## non-crystalline SiO<sub>2</sub> with 1 mol of OH per 6 mol of Si (simulation cell Si<sub>36</sub>O<sub>75</sub>H<sub>6</sub>), reaction Si-O + H2S → Si-SH + H-O of one molecule with one Si-O bond, scission of a representative 1.61 Å bond, with 4 O around the attacked silicon and 2 Si subtending 156° at the leaving oxygen
PBE0-D3(BJ) on r2SCAN+rVV10 geometries results
remark: the glass is a bond-switching model
calculated E<sub>g</sub> (Γ point, unreacted cell without the molecule): 8.18 eV
calculated Γ-point band gap of the supercell in the pre-reaction complex: 6.03 eV
calculated E<sub>g</sub>(Γ) at the transition state: 7.18 eV
calculated zone-centre energy gap of the cell at the product geometry: 6.55 eV

## amorphous InGaZnO4, reaction Zn-O + HCl → Zn-Cl + H-O of one molecule with one Zn-O bond, at one 1.95 Å bond picked as typical, with the attacked Zn bonded to 4 O, and the leaving O to 2 Zn and 2 In at angles of 93°, 93° and 127° to the bond
r2SCAN+rVV10 results
remark: a learned potential made the glass; the molecule falls apart with no barrier; the attacked bond doesn't fully break
calculated zone-centre energy gap of the cell at the product geometry: 1.47 eV